Calculated properties

rev-vdW-DF2 predicts that the reaction SiH3N(CH3)2* → SiH2N(CH3)2* + H* on Ni-terminated δ-Ni2Si(100) (axes b < a < c) (remark: it probably has a faster way to split) has a Si-H distance in the transition state (breaking bond) of 2.03 Å, a magnitude of the transition state's imaginary frequency (rigid slab) of 337 cm-1, a net Bader charge on the adsorbate in the transition state of 0.10 e and a zero-point correction to the forward barrier of -0.09 eV.
rev-vdW-DF2 predicts that dissociation of adsorbed SiH₂Br₂ into SiHBr₂* and H* on Si-terminated NbSi₂(101̄2) (remark: it probably has a faster way to split) has a Si-H distance in the transition state (breaking bond) of 1.90 Å, a magnitude of the transition state's imaginary frequency (rigid slab) of 311 cm-1 and a net Bader charge on the adsorbate in the transition state of -0.70 e.
rev-vdW-DF2 predicts that Si₃H₈* -> SiH₃SiHSiH₃* + H* on RhSi(011) with the MnP structure, Si-terminated, in the b < a < c setting (remark: it probably has a faster way to split) has a Si-H distance in the transition state (breaking bond) of 1.74 Å, a magnitude of the transition state's imaginary frequency (rigid slab) of 400 cm-1, a net Bader charge on the adsorbate in the transition state of -0.21 e and a zero-point correction to the forward barrier of 0.01 eV.
rev-vdW-DF2 predicts that dissociation of adsorbed SiHI₂ into SiI₂* and H* on Si-terminated TaSi₂(101̄2) has a Si-H distance in the transition state (breaking bond) of 2.07 Å, a magnitude of the transition state's imaginary frequency (rigid slab) of 473 cm-1, a net Bader charge on the adsorbate in the transition state of -0.53 e and a zero-point correction to the forward barrier of -0.08 eV.
rev-vdW-DF2 predicts that the reaction SiH2OH* → SiHOH* + H* on Si-terminated tetragonal WSi2(112) has a Si-H distance in the transition state (breaking bond) of 1.73 Å, a magnitude of the transition state's imaginary frequency (rigid slab) of 169 cm-1, a net Bader charge on the adsorbate in the transition state of -0.19 e and a zero-point correction to the forward barrier of -0.08 eV.
rev-vdW-DF2 gives SiHN(C(CH₃)(NCH₃))(CH₃)* → SiN(C(CH₃)(NCH₃))(CH₃)* + H* on the Si-terminated IrSi(011) surface (b < a < c) a Si-H distance in the transition state (breaking bond) of 1.83 Å, a magnitude of the transition state's imaginary frequency (rigid slab) of 318 cm-1, a net Bader charge on the adsorbate in the transition state of 0.11 e and a zero-point correction to the forward barrier of -0.09 eV.
rev-vdW-DF2 predicts that the reaction SiH2Cl* → SiHCl* + H* on Ni(111) has a Si-H distance in the transition state (breaking bond) of 1.95 Å, a magnitude of the transition state's imaginary frequency (rigid slab) of 411 cm-1, a net Bader charge on the adsorbate in the transition state of 0.20 e and a zero-point correction to the forward barrier of -0.01 eV.
rev-vdW-DF2 gives the loss of one H atom from adsorbed SiH₄ to the Mo(110) surface, leaving SiH₃* and H*, at an oxygen precoverage of 8.0 atoms per nm² (supercell area of 1.12 nm²) (remark: the layer rearranges into a higher form than its reference, and a lower one may exist) a Si-H distance in the transition state (breaking bond) of 1.92 Å, a magnitude of the transition state's imaginary frequency (rigid slab) of 254 cm-1, a net Bader charge on the adsorbate in the transition state of -0.61 e and a zero-point correction to the forward barrier of -0.03 eV.